Simulation summary

At the rMS-RPBEl level, In2SrSe4 in I422, #97 shows an E_form of -0.94 eV per atom.
According to HSE06 hybrid DFT, CrNb8 in I4/mmm, #139 has an E_form of 0.15 eV per atom.